DFT results

Formula	Space group	System	Functional	Remark	Result
hexagonal Ba2AgAuSb2	P-6m2	Si_Sb (next to 3 Ag), 1 out of 8	PBEsol	-	average DOS within approximately ±0.4 eV of the Fermi level 0.247 states/eV per atom
tetragonal Fe4Pt4Ni(100) surface	I4/mmm	film 8.1 angstroms in thickness	HISS	doubtful: the run may have ended in a false, metastable or unconverged electronic or spin state	average DOS within approximately ±0.2 eV of the Fermi level 0.243 states/eV per atom; spin polarisation near the Fermi level 10.53 %; highest spin magnetic moment among all atomic sites 3.463 μB
cubic Mn2CoAl	F-43m	Pd_Co, 1 out of 8	r2SCAN+rVV10	-	theoretical energy gap between occupied and unoccupied states 0.000 eV
orthorhombic HfSc2Pt2Ag3	Amm2	-	HSE06	-	average DOS within approximately ±0.4 eV of the Fermi level 0.440 states/eV per atom; Voigt–Reuss–Hill shear modulus 49.13 GPa; Young's modulus E in the Hill approximation 128.1 GPa; ω_max(Γ) of the simulation cell 240.4 cm⁻¹; alloy formation enthalpy from the P-62m parent compounds Sc3Pt2Ag3 and Hf3Pt2Ag3 -5.174 meV/atom; VRH Poisson's ratio 0.303
Ti3Sn	Pm-3m	Ta substituting for Sn, 1 in 8	r2SCAN+rVV10	-	substitution energy E_sub 1.35 eV
monoclinic Sc6CN2(100) surface	C2/m	film 6.9 angstroms in thickness	r²SCAN	-	surface energy γ 1.29 J/m²
VMo6	R-3m	(10-11) surface, 3.7 Å film	r²SCAN	-	surface energy γ 3.22 J/m²
trigonal Sr2MgNiIn6	P-3m1	-	PBEsol	-	B0 46 GPa
trigonal La2H2Cl3I	P3m1	-	HSE12s	-	theoretical largest Eg near the Fermi energy 4.557 eV; theoretical energy gap between occupied and unoccupied states 4.557 eV
monoclinic In2AlN2P	Pm	Se_P (next to 4 In), 1 out of 4	LDA	doubtful: it includes the strain energy of another functional's geometry	substitution energy E_sub -0.07 eV
orthorhombic BaNiGe(001) surface	Cmce	film 3.9 angstroms in thickness	HSE06	-	theoretical energy gap 0.98 eV
hexagonal Ir3Rh	P6_3/mmc	-	r²SCAN	-	cell parameter a 5.435 angstrom; c-axis length 8.867 angstrom; mass density 19.90 g cm⁻³; nearest-neighbor distance averaged over all atoms 2.711 angstrom; shortest interatomic distance d_min 2.704 angstrom